Computed values

| Crystal | System | Method | Remark | ΔE_fill per H from H₂ gas, empty vacancy q = 0, filled vacancy q = +1, EF at CBM (negative = energetically favourable) [eV] | ΔE_fill per H from H₂ gas, empty vacancy q = +2, filled vacancy q = +1, EF at CBM (negative = energetically favourable) [eV] |
|---|---|---|---|---|---|
| one hydrogen atom at an oxygen vacancy site in amorphous InGaZnO₄ with a low density of 4.75 g/cm³ | 3-In environment, 3-site mean | HSE06 | a learned potential made the glass; not checked against measurements | 0.13 | -1.15 |